Compound & Space group & Case & Theory & Remark & Result \\
\hline
polar orthorhombic (Pca21) ZrO2 with Sc on 12.5% of the cation sites and compensating vacancies on 3.12% of the O sites & - & (001) film at +2% biaxial strain, one quasi-random Zr28Sc4O62 cell, uniform polarization reversal through the tetragonal structure & r²SCAN+rVV10 & not checked against measurements; the polar phase is strongly distorted; probably an upper bound; the tetragonal structure is distorted & switching barrier 16.0 meV per formula unit \\
monoclinic ZrO2(-111), hydroxylated with 2.3 nm⁻² terminal OH, 2.3 nm⁻² bridging OH and 2.3 nm⁻² H2O & - & reaction O-H* + Ta(NMe2)5 → O-Ta(NMe2)4* + HNMe2 (first ligand exchange), 1.33 nm² cell & rev-vdW-DF2//r²SCAN+rVV10 & not checked against measurements & adsorption energy before reaction (negative if bound) -0.75 eV; reaction energy (from the separated reactants to the separated products) -0.46 eV; reaction energy (from the separated reactants to the separated products, at the best site found) -1.07 eV; reaction energy (from the separated reactants to the adsorbed products, before desorption) -1.01 eV; desorption energy of the gaseous product 0.54 eV \\
second transition state (TS2) of Si–Si bond oxidation by H2O2 in water, Si(OH)3–SiH2F cluster model of Si & - & 3 further explicit waters, etchant at 1 mol/L, multistep oxidation; at this point: 2 Si-O bonds form, Si-Si breaks, O-O breaks and H transfer & ωB97M-V/SMD//B3LYP-D4 & - & Si-Si Wiberg bond order (bond to the leaving group) 0.70; intrinsic atomic orbital charge on the central Si 1.49 e; intrinsic atomic orbital charge on the leaving Si 0.95 e; Si-O Wiberg bond order (forming bond) 0.17 \\
anatase-type TiO2 with a clean exposed (101) plane & - & ordered monolayer of the thiol C11H25NS (R-SH → RS* + H*, R = 11-aminoundecyl, H* on a surface anion), 3.45 molecules per nm², 2 per cell & rev-vdW-DF2 & this kind of calculation missed its lab check; such changes were mostly too negative; protons moved, so the layer isn't quite the equation's product & change in work function on coating (the step in the vacuum level, with no band bending) -0.56 eV \\
rhombohedral YOF & R-3m & chromium interstitial & r²SCAN & a lower state may be missing & unpaired electrons (charge +5) 1; unpaired electrons (charge +4) 2; unpaired electrons (charge +3) 3; unpaired electrons (charge +2) 4; unpaired electrons (charge +1) 1; unpaired electrons (charge 0) 2 \\
amorphous oxide of Ga and Zn in the atomic ratio 5:1 & - & O atom (bonded to 1 Ga and 2 Zn; 3.56 Å from the defect) at interstitial H (charge +1; as a hydroxyl; nearest metals Ga at 2.3 Å, Zn at 2.3 Å, Ga at 2.6 Å, Ga at 2.7 Å and Ga at 2.8 Å) & r²SCAN & such values missed their lab check; a learned potential made the glass; includes a lasting rearrangement of the glass & quadrupole coupling C_Q of ¹⁷O 4.74 MHz; field-gradient asymmetry η 0.15 \\
otherwise H-covered Ge(001)-2×1 & - & reaction H2O(g) → OH* + H* (dissociative adsorption; OH goes to the Sn atom and H to the Ge atom) at the two atoms of one dimer (bare Ge and bare Sn), 2.56 nm² cell & r²SCAN+rVV10 & - & length of the new O-Sn bond in the product 1.99 Å; length of the new H-Ge bond in the product 1.54 Å \\
amorphous oxide of In and Ga in the atomic ratio 2:1 & - & O atom (neighbours Ga at 1.91 Å (which has 4 O), In at 2.15 Å (4 O), In at 2.23 Å (6 O), In at 2.30 Å (5 O); 2.61 Å from the defect) at an O vacancy with one H 2.6 Å away (charge -1; as H on metal; the missing O was bonded to 3 In and 1 Ga; the metals nearest to the vacant site are In at 1.7 Å, Ga at 2.2 Å, In at 2.2 Å, Ga at 2.5 Å and Ga at 3.5 Å) & HSE06 ΔSCF on r²SCAN geometries & not checked against measurements; a learned potential made the glass; metals trap two of the electrons, and in HSE06 such forms are almost never as stable as charge +1; without the cell's charged background, about 0.2 eV higher per unit of positive charge & core-level O 1s binding-energy shift (relative to its element's mean in the defect-free film) 0.19 eV \\